Calculated properties

amorphous InGaZnO4 of low density (5.24 g/cm³), O atom (bonded to 2 Ga and 1 Zn; 3.60 Å from the defect) at interstitial H (charge -1; as H on metal; nearest metals In at 1.7 Å, Ga at 2.7 Å, Zn at 3.0 Å, Zn at 3.3 Å and Ga at 3.5 Å) by LAK on r²SCAN geometries (remark: such values missed their lab check; a learned potential made the glass; usually not the lowest form at this charge) -> quadrupole coupling C_Q of ¹⁷O 6.15 MHz